DFT results

Calculations on the (001) surface of Ti4W (P21/m) (6.9 Å film) with DFT-PBEsol yield a calculated E$_{g}$ of 0.0 eV.